Compound	Symmetry	Theory	Remark	Result	measured
Mn3Al2B2	Cmmm	r²SCAN	-	theoretical band gap 0.00 eV	-
La4Pt3	R-3c	r²SCAN	-	bulk modulus 61 GPa	-
NaCl-type strontium monoselenide	-	r2SCAN+rVV10	-	formation energy -2.39 eV per atom	formation enthalpy = -95 kcal/mol, or -2.06 eV/atom (NaCl type, 298 K)
scandium orthoaluminate perovskite	-	HSE	-	formation energy -3.42 eV per atom	-
Er3RhZn2	P-3m1	isotropic Eliashberg theory in r2SCAN	-	superconducting temperature by isotropic Eliashberg theory in r2SCAN, with any correction for spin-orbit coupling 0.3 K	-
Mg2NiIn8	P4/mmm	r²SCAN	-	magnetic moment 0.00 μB per atom	-
SbTe5	P2/m	rev-vdW-DF2	-	volume 32.5 Å³ per atom	-
AgZn2InTe4	I-4	HSE	-	theoretical least direct gap 1.29 eV	-
Mn2AlCr3S8(02-21) slab	R-3m	r²SCAN	may be polar	surface energy 0.91 J/m²	-
Lu2Sn2O7	Fd-3m	r²SCAN	-	lattice thermal conductivity in its best direction at 300 K by the Boltzmann equation in r2SCAN 2.38 W/(m K)	-
Sc3Se4	Cmmm	r²SCAN	-	formation energy -1.96 eV per atom	-
RuIr3O8(010) slab	Immm	r²SCAN	-	work function 5.69 eV	-
Hg5Te4Se	R3m	r2SCAN+rVV10, with independent particles	-	film's extinction coefficient k at 365 nm 1.35; film's refractive index n at 365 nm 2.61	-
Li7Ti12NbO30	R3	r2SCANh	-	volume 10.3 Å³ per atom	-
Al5Sb3Te3	Pmm2	r2SCAN+rVV10	-	magnetic moment 0.00 μB per atom	-
Ca2Al3Ge	Cm	r2SCAN+rVV10	-	magnetic moment 0.00 μB per atom	-